Computed values

Formula	Symmetry	Case	Functional	Result
TaNb4Ru5	P4/m	(110) surface, 10.1 Å film	DFT (r2SCAN)	E_vac − EF 4.06 eV
Mg2PdAu6	C2/m	(010) slab, 5.9 Å film	PET-OMat-S (machine-learned potential)	surface formation energy 1.04 J m⁻²